Calculated properties

- Ti3AgS3 (space group P63/mmc), (0001) surface, 6.7 Å film: DFT-PBEsol (remark: doubtful: it includes the strain energy of another functional's geometry) surface energy 1.00 J/m2
- ordered GaP0.6As0.4(11-20) surface (space group R3m, #160), 3.9 Å thick layer: revTPSS (remark: doubtful: it includes the strain energy of another functional's geometry) surface energy 0.53 J/m2
- CoAl7(110) surface (space group P2/m, #10), 7.2 Å thick layer: DFT (LDA) (remark: doubtful: it includes the strain energy of another functional's geometry) surface energy 1.04 J/m2
- Li2MgTl(110) surface (space group Fm-3m, #225), 7.1 Å thick layer: PW91 (remark: doubtful: it includes the strain energy of another functional's geometry) surface energy 0.61 J/m2
- Zr2RuFeSe2(11-20) surface (space group R3m, #160), 6.3 Å thick layer: DFT-PBE (remark: doubtful) surface energy 1.23 J/m2
- IrSbTe(100) surface (space group Pca21, #29), 12.8 Å thick layer: DFT-PBE (remark: doubtful: it includes the strain energy of another functional's geometry) surface energy 0.98 J/m2
- ordered ZnS0.8Te0.2(100) surface (space group I-4m2, #119), 3.9 Å thick layer: DFT-PBEsol (remark: doubtful: the cells may differ in a second way, such as a distortion that only some of them made, so their differences needn't come from the stated change) surface energy 0.37 J/m2
- Ga3As2Sb(100) surface (space group Imm2, #44), 8.2 Å thick layer: PET-MAD-S 1.6 (machine-learned potential) surface energy 0.60 J/m2
- TiTa(010) surface (space group Cmmm, #65), 13.7 Å thick layer: EAM (force field) surface energy 1.65 J/m2
- hexagonal CsCdBr3(10-10) surface, 13.2 Å thick layer: DFT (r2SCAN) surface energy 0.10 J/m2
- A-type Lu2O3(0001) surface (space group P-3m1, #164), 11.4 Å thick layer: WC (remark: doubtful: it includes the strain energy of another functional's geometry) surface energy 0.96 J/m2
- Ca2Pd2Ge(100) surface (space group Fdd2, #43), 9.9 Å thick layer: DFT-PBE (remark: doubtful: it includes the strain energy of another functional's geometry) surface energy 1.09 J/m2
- GaAlO3 (space group R-3), (11-20) surface, 4.9 Å film: DFT (r2SCAN) surface energy 1.86 J/m2
- hexagonal Ti3Sn(0001) surface, 9.4 Å thick layer: DFT-PBEsol surface energy 1.73 J/m2
- TiRuSi(001) surface (space group Pnma, #62), 7.2 Å thick layer: PET-OMat-S (machine-learned potential) surface energy 2.23 J/m2
- EuSrO2(110) surface (space group P4/mmm, #123), 10.3 Å thick layer: PET-OMat-S (machine-learned potential) surface energy 0.35 J/m2